{"formula": "NiAl3", "sg": "P21/m", "case": "(010) surface, 8.6 Å film", "xc": "GGA-PBE", "remark": "doubtful", "average DOS within approximately ±0.2 eV of the Fermi level [states/eV per atom]": 0.349}